compound  symmetry  case  experiment  theory  result
tetragonal SrTaO3  No. 140  -  -  r²SCAN  density ρ 8.04 g/cm^3; signed distance to the hull of all other phases (positive above) 73 meV/atom; atomization energy per atom 6.78 eV atom⁻¹; DOS at E_F 0.22 per eV per atom
tetragonal SrZnAsF  No. 129  -  -  HSE  computed E_gap 1.49 eV
monoclinic Sc3Zr3Ni2  No. 8  -  -  r²SCAN  cell volume per atom 20.3 Å³ per atom
orthorhombic NaLiSn2N2 (110) surface  No. 31  -  -  r²SCAN+rVV10  surface energy per unit area 0.92 J m-2
β-MgPd3  No. 221  -  -  r²SCAN  net magnetization 0.00 μ_B/atom
trigonal vanadium disulfide  No. 143  -  -  r²SCAN+rVV10  barrier height for layer gliding 0.24 meV/Å^2; sliding energy barrier (higher value if there are two interlayer gaps) 0.25 meV/Å^2
monoclinic Ag2Nb2VO7F3  No. 4  -  -  r²SCAN  cell volume per atom 12.3 Å³ per atom
tetragonal Th3C4Sb  No. 121  -  -  r²SCAN+rVV10  density ρ 8.89 g/cm^3; signed distance to the hull of all other phases (positive above) 201 meV/atom; atomization energy per atom 6.99 eV atom⁻¹; DOS at E_F 0.67 per eV per atom
Be3Rh2I12  P622  -  -  HSE  computed E_gap 2.34 eV
tetragonal BaIr2Zn2  No. 139  -  -  r²SCAN  net magnetization 0.00 μ_B/atom
rhombohedral Ba7SrPb6Ti2O24  No. 146  -  -  HSE  net magnetization 0.00 μ_B/atom
YInTe2  R-3m  carriers: both  -  HSE06 with spin-orbit coupling where it matters, averaged at 300 K, over all directions  average hole effective mass (HSE06) 0.16 mₑ
orthorhombic CoPd2As6  No. 61  -  -  r²SCAN  cell volume per atom 17.3 Å³ per atom
tetragonal Ba5Hf4NbN10  No. 85  -  -  r²SCAN  bulk modulus B_0 112 GPa
4H-silicon carbide (11-20) surface  No. 186  -  SiC (phase not stated): mean surface energy = 2.8 J/m² (ceramic)  r²SCAN  surface energy per unit area 3.04 J m-2
CuCo2O4H  P321  no spin  -  r²SCAN+U  cell volume per atom 8.8 Å³ per atom